When TlAg2HgF8 (F222) is calculated with r²SCAN, the distance to the next valence band of its spin is 0.01 eV.
We ran r²SCAN on ScMg4Zn5 (P4/mmm) and found that its absorption of a small sphere in water (400 to 700 nm) is 12 μm²/μm³ and its absorption of a small sphere in water (700 to 1350 nm) is 2.1 μm²/μm³.